Computed values

[r²SCAN] WMoTe4 (space group P-6m2), at 1 GPa: theoretical Eg (direct) = 0.993 eV
[GGA-PBEsol] Ti2HfCN2 (space group I4mm), -2.4% biaxial strain in the (001) plane: volume = 10 Å3/atom
[LDA] AlInN2 (space group R-3m): theoretical bandgap energy = 1.8 eV [lab value: Al0.5In0.5N (alloy, wurtzite, P63mc): optical gap 2.56 eV (film, sputtered on sapphire, degenerate n-type 10^20-10^21 cm-3, Burstein-Moss shifted)]
[SevenNet-l3i5 (machine-learned potential)] MgZnGe2O6 (space group R3), uniaxial ε_[11-20] = -2.4%, ε⊥ = 0: elastic strain energy = 6.027 meV/atom, stress along the uniaxial loading direction (positive for tension) = -7.990 GPa
[GGA-PBEsol] CdHgBe2S4 (space group P3m1), under uniaxial strain of -1.5% in the [0001] direction: lattice parameter a = 3.752 Å, c-axis lattice parameter = 12.56 Å, mass density = 4.982 g/cc, average nearest-neighbor distance = 2.220 Å, min. Cd–1NN distance = 2.453 Å, d_max from Cd to its first coordination shell = 2.463 Å
[HSE06@PBE] LiBiCl4, two-dimensional (2D) nanosheet: ionisation energy = 8.2 eV
[LAK] InSnTe2 (space group P4/mmm): volume = 34 Å3/atom
[GGA-PBEsol] Al3PAsSb (space group P3m1): mass density = 3.550 g/cc, average nearest-neighbor distance = 2.454 Å, lattice parameter a = 4.077 Å, c-axis lattice parameter = 10.03 Å, avg. NN distance at the Al site (4 neighbors) = 2.503 Å
[r²SCAN] TaP (space group I41md), -3% uniaxial strain along [100]: elastic strain energy = 12.72 meV/atom, stress along the uniaxial loading direction (positive for tension) = -8.595 GPa
[GGA-PBE] AuAl (space group R-3m): mass density = 10.60 g/cc, average nearest-neighbor distance = 2.715 Å, lattice parameter a = 3.185 Å, c-axis lattice parameter = 11.99 Å, closest interatomic contact involving gold = 2.715 Å [lab value: AuAl (monoclinic B31, P21/m): density 10.7 g/cm³]
[HSE] Rb2P3 (space group Fmmm), in the unit cell of Rb2As3: theoretical Eg (direct) = 1.437 eV
[GGA-PBE] NaBiSn2O6 (space group P4mm): mass density = 6.702 g/cc, average nearest-neighbor distance = 2.128 Å, lattice parameter a = 5.820 Å, c-axis lattice parameter = 4.135 Å, avg. NN distance at the Sn site (6 neighbors) = 2.075 Å
[GGA-PBE] RbRu4O8 (space group I4/m), +2.4% (001) biaxial strain: average DOS within approximately ±0.4 eV of the Fermi level = 0.698 states/eV per atom
[GGA-PBEsol] BaSrTi2O6 (space group P4mm): hole effective mass (harmonic mean over directions) = 1.272 m_0
[GGA-PBEsol] VMo4Si10 (space group I4/mmm), under uniaxial strain of +1.6% in the [001] direction: theoretical bandgap energy = 0.0 eV
[GGA-PBEsol] HfZrTi2N4 (space group Pmm2): volume = 10 Å3/atom
[GGA-PBE] 4H-SiC, +1% (0001) biaxial strain: hole effective mass (harmonic mean over directions) = 0.610 m_0, elastic strain energy = 3.665 meV/atom, avg. in-plane stress (+ = tension) = 5.568 GPa [lab value: unstrained SiC (4H, P63mc): hole mass 1 m_e (300 K)]
[GGA-PBE] VMoZn6 (space group P4/mmm), +2.4% biaxial strain in (100), no Poisson relaxation: theoretical bandgap energy = 0.0 eV
[GGA-PBEsol] Cd2InGa3O8 (space group R-3m): elastic modulus C33 = 301.6 GPa, elastic modulus C44 = 46.70 GPa
[GGA-PBE] Cu3TaAs2I2 (space group Cmm2): theoretical Eg (direct) = 0.838 eV
[PET-MAD-S 1.6 (machine-learned potential)] Sn2ZnTe3 (space group P-3m1): ΔHf = -0.3 eV atom⁻¹
[GGA-PBE] InAlPAs (space group P3m1), -2.4% biaxial strain in (0001), no Poisson relaxation: lowest ω_opt(Γ) (< 0 if imaginary) = 60.07 cm-1
[HSE] Sn2SSe (space group Pmn21), +3% biaxial strain in (010), no Poisson relaxation: theoretical bandgap energy = 1.4 eV
[GGA-PBEsol] InGaSb2 (space group P3m1) (remark: without LO-TO splitting): highest-frequency Γ mode without LO–TO splitting = 205 cm-1